Calculated properties

compound & symmetry & system & theory & result \\
\hline
HfNi$_{6}$Ge (hafnium nickel germanide) & P$\bar{6}$m2 & - & DFT (PBEsol) & bulk modulus 205 GPa \\
Nb$_{2}$Si (niobium silicide) & I4/mcm & in the Mo$_{2}$Si lattice & DFT (PBEsol) & phonon-limited resistivity at 300 K 29.4 μΩ cm \\